DFT results

GW (G0W0@PBE) run on trigonal Al4Se3S in P3m1 finished: calculated band gap = 2.11 eV